According to r²SCAN, Sr2Ag3ZnIn4 (P-4m2, tetragonal) has a CIE 1976 lightness of 87, a CIELAB a* of -7, a yellowness (b*) of 16 and a CIELAB chroma C* of 17.